Simulation summary

ZnSe, vacancy–H defect pair (V_Se–H_i), charge +1, atom: Zn with 3 Se at 2.37 Å, 3.0 Å from the defect / PBEsol ΔSCF on r2SCAN geometries (remark: such values missed their lab check, which had only other elements) / Zn 2p core-level shift relative to the perfect crystal: 0.83 eV
an O vacancy near the interface of Al2O3 on Al0.25Ga0.75N(0001), 2.7 Å into the amorphous Al2O3 from interface 1, the Ga face, (0001), of Al0.25Ga0.75N against Al2O3, total charge +2, reaction: H in the O vacancy + H on a nearby anion → the vacancy + H2 / HSE06 (remark: one path at one site in one model; not checked against measurements) / Ea,fwd: 1.17 eV
aqueous cleavage of the Si-C bond of Si(OH)F2-CH2SiH3 (a cluster model of SiC or SiCO) by two HF molecules, 3 further explicit waters, etchant at 1 mol/L, its parts already together, associative path / PBE0-D3(BJ)/SMD//B3LYP-D4 (remark: this method missed its lab check; the change with temperature is unreliable; B3LYP-D4 and ωB97M-V disagree, so the saddle may be misplaced) / log10(k_Eyring/s⁻¹) per bond at 80 °C with 1 mol/L pre-associated etchant: -9.9
the reaction HfH(cyclo[CCHCHCHCH])(Cp)* → Hf(cyclo[CCHCHCHCH])(Cp)* + H* on Hf/N-terminated HfN(100) / RPBE//rev-vdW-DF2 (remark: this method puts whole depositions too far uphill) / ΔE_rxn (species adsorbed separately): 0.71 eV
a-Si:H supercell of composition H12Si108 (hydrogen atomic fraction 10%), reaction Si-H + H2S → Si-SH + H2 of one molecule with one Si-H bond, at one 1.5 Å bond picked for a low transition state, with the attacked Si bonded to 1 H and 3 Si, and the leaving H to 1 Si, in the product / r2SCAN+rVV10 (remark: a learned potential made the glass) / Si–S_mol distance at the attacked Si: 2.18 Å
the reaction acac* + H2O2* → Hacac* + OOH* on Pt(111), Hacac: acetylacetone (enol), acac: acetylacetonate / r2SCAN+rVV10//rev-vdW-DF2 (remark: not checked against measurements) / ΔE_rxn (species adsorbed separately): -0.17 eV
N2 on rutile TiO2(110) with a chlorinated surface of 2.6 terminal and 2.6 bridging Cl per nm², coverage 0.87 per nm², intact / r2SCAN+rVV10 / sum of the net atomic Bader charges over the adsorbate: 0.00 e / VL shift upon adsorption: -0.12 eV
the gas-phase abstraction Pt(CH3)2(cod) + F → Pt(CH2)(CH3)(cod) + HF, cod: 1,5-cyclooctadiene / ωB97X-D3(BJ) / molar reaction entropy ΔrS at T = 298 K and p = 1 bar: 22.7 J/(mol K) / ΔZPE of reaction: -10.0 kJ mol⁻¹